Calculated properties

otherwise H-covered Si(110), band of the Si-H stretch of SiH bonded to Ge and two Si (one mode per cell) at the reacting site after the step B2H6(g) → BH3* + BH3(g) (at two bonded surface atoms (bare Ge and bare Ge)), 1.3 nm² cell by r2SCAN+rVV10 (remark: the product may have lower forms) => average length of the bonds undergoing the stretching vibration 1.494 angstrom, k∥ (Cartesian, interatomic, along the bond) 15.9 eV/Å²
amorphous InGaZnO4 with 6.9 OH per nm², band of the symmetric Sn-C stretch of CH3 bonded to Sn (one mode per cell) at the reacting site before the step O-SnMe3* + H2O → O-SnMe2(OH)* + CH4 (earlier: SnMe4 binds at O-H and loses Me as CH4), 1.2 nm² cell by r2SCAN+rVV10 (remark: one small patch, and a learned potential made the glass) => average length of the bonds undergoing the stretching vibration 2.143 angstrom, k∥ (Cartesian, interatomic, along the bond) 10.8 eV/Å²
SiO2(101) (α-cristobalite, 4.9 single silanols/nm²), band of the Si-O stretch of OH bonded to Si (mixed with the motion of the slab's own bonds; bend of OH bonded to Si; 7 modes per cell) at the reacting site after the step Sn-O-H* + HfCl4 → Sn-O-HfCl3* + HCl (earlier: SnCl4 binds at O-H and loses Cl as HCl, then H2O replaces the grafted group's Cl with OH, releasing HCl (three times)), supercell cross-section 1.6 nm² by GGA-PBEsol (remark: the product may have lower forms) => average length of the bonds undergoing the stretching vibration 1.628 angstrom
clean Si0.5Ge0.5(001)-(2×1) surface, band of the Si-C stretch of CH3 bonded to Si (mixed with the wag of SiH2 bonded to C and Si; one mode per cell) at the reacting site after the step SiH3CH3(g) → SiH2CH3* + H* (at the two atoms of one dimer (bare Si and bare Si)), supercell cross-section 2.5 nm² by rev-vdW-DF2 (remark: the product may have lower forms) => average length of the bonds undergoing the stretching vibration 1.884 angstrom
amorphous Si3N4 with 4.3 NH2 and 4.3 NH per nm², band of the N-H stretch of weakly hydrogen-bonded NH bonded to Hf and two Si (one mode per cell) at the reacting site after the step N-H* + Hf(NMe2)4 → N-Hf(NMe2)3* + HNMe2, 1.2 nm² cell by r2SCAN+rVV10 (remark: one small patch, and a learned potential made the glass; the product may have lower forms) => average length of the bonds undergoing the stretching vibration 1.027 angstrom, k∥ (Cartesian, interatomic, along the bond) 35.9 eV/Å², H···N hydrogen-bond length 2.23 angstrom
bare monoclinic HfO2(-111), band of the antisymmetric C-H stretch of CH3 bonded to N (the 2nd highest in wavenumber of 3 such; 2 modes per cell) at the reacting site after the step SiMe2(NMe2)2 → SiMe2(NMe2)* + NMe2*, 1.3 nm² cell by r2SCAN+rVV10 (remark: the product may have lower forms) => average length of the bonds undergoing the stretching vibration 1.096 angstrom, k∥ (Cartesian, interatomic, along the bond) 28.6 eV/Å²
OH-functionalized 4H-SiC(0001) with one group per top-layer Si atom, band of the O-H stretch of hydrogen-bonded OH bonded to Si (7 modes per cell) at the reacting site before the step O-H* + Hf(NMe2)4 → O-Hf(NMe2)3* + HNMe2, supercell cross-section 1.0 nm² by rev-vdW-DF2 (remark: an idealized termination) => average length of the bonds undergoing the stretching vibration 0.983 angstrom
pristine Mo(110), band of the antisymmetric Si-C stretch of CH3 bonded to Mo and Si (one mode per cell) at the reacting site after the step SiMe3(NMe2) → SiMe3* + NMe2*, supercell cross-section 1.1 nm² by GGA-PBEsol (remark: the product may have lower forms) => average length of the bonds undergoing the stretching vibration 1.923 angstrom
(NH2 + H)/GaN(10-10) at full coverage (one NH2 atop each surface Ga, one H atop each surface N), band of the N-H stretch of weakly hydrogen-bonded NH bonded to Ga and Si (one mode per cell) at the reacting site after the step N-H* + SiMe3(NMe2) → N-SiMe3* + HNMe2, supercell cross-section 1.0 nm² by rev-vdW-DF2 (remark: the product may have lower forms) => average length of the bonds undergoing the stretching vibration 1.031 angstrom
pristine Ru(0001), band of the antisymmetric Ru-O stretch of O bonded to three Ru (2 modes per cell) at the reacting site after the step OMe* → O* + CH3* (earlier: OMe is adsorbed alone), supercell cross-section 1.0 nm² by GGA-PBEsol (remark: the product may have lower forms) => average length of the bonds undergoing the stretching vibration 1.984 angstrom
pristine Rh(111), band of the symmetric Rh-C stretch of CH3 bonded to three Rh (one mode per cell) at the reacting site after the step InMe3 → InMe2* + Me*, supercell cross-section 1.0 nm² by GGA-PBEsol (remark: the product may have lower forms) => average length of the bonds undergoing the stretching vibration 2.195 angstrom
hydroxylated (-111) face of monoclinic-phase ZrO2 with bridge-bonded OH at an areal density of 4.5 nm⁻², band of the Zr-O stretch of O bonded to Mo and Zr (mixed with the antisymmetric Zr-O stretch of O bonded to Mo and three Zr; Mo-O stretch of O bonded to Mo and three Zr; one mode per cell) at the reacting site after the step O-H* + MoO2Cl2 → O-MoO2Cl* + HCl, supercell cross-section 1.3 nm² by rev-vdW-DF2 (remark: the product may have lower forms) => average length of the bonds undergoing the stretching vibration 2.249 angstrom